- AuSrAs [P63/mmc], using the SrAuP cell parameters: vdW-DF3-opt2 K_0 87 GPa
- COSe [R3m], on the lattice of COS: r2SCAN+D3(BJ) K_0 13 GPa
- AcLi2NaSb2 [P-3m1]: GGA-PBEsol K_0 40 GPa
- Ni2KS2 [I4/mmm]: SevenNet-l3i5 (machine-learned potential) K_0 19 GPa
- W [Im-3m]: GGA-PBEsol K_0 323 GPa; vs expt.: bulk modulus = 323.2 GPa (300 K)
- Ga4Al2As3Bi3 [P3m1]: r²SCAN K_0 54 GPa
- Au6TaSb [P4/mmm], using the TaPd6Sb cell parameters: MACE-MPA-0 (machine-learned potential) K_0 290 GPa
- ZnCdSr2O2S2 [P3m1]: HSE K_0 65 GPa
- I-WCu2S4 [I-42m]: DFT-LDA K_0 36 GPa
- GaTlF6 [R-3], using the InGaF6 cell parameters: SevenNet-l3i5 (machine-learned potential) K_0 32 GPa
- GaCo3 [Fm-3m]: MACE-MPA-0 (machine-learned potential) K_0 199 GPa
- MoSrSe3 [Pm-3m]: PET-MAD-S 1.6 (machine-learned potential) K_0 67 GPa
- Al2Ti5V [R-3m]: MACE-MPA-0 (machine-learned potential) K_0 126 GPa
- Y3NiIn5 [P-62m]: MACE-MPA-0 (machine-learned potential) K_0 63 GPa
- L12 Ni3Si: SG4 K_0 239 GPa
- SrY2Te4 [P2/m]: HSE K_0 32 GPa
- Ga3In2P2Sb3 [R3m]: PET-MAD-S 1.6 (machine-learned potential) K_0 53 GPa
- Hg4Rh3Ru3Cr2 [Pmmm]: MACE-MPA-0 (machine-learned potential) K_0 149 GPa
- PtCoFeMn [I-4m2]: GGA-PBEsol (remark: not the ground state) K_0 243 GPa
- RuPdP [F-43m]: GGA-PBEsol K_0 236 GPa
- IrTiGe [P-6m2]: DFT-LDA K_0 222 GPa
- Ga3BP4 [Amm2]: GFN1-xTB (tight binding) K_0 83 GPa
- MnAg2GeSe4 [I-42m]: r²SCAN K_0 54 GPa
- Pb2Zr3HfAs2 [P3m1], using the HfZr3Sb2As2 cell parameters: GGA-PBEsol K_0 122 GPa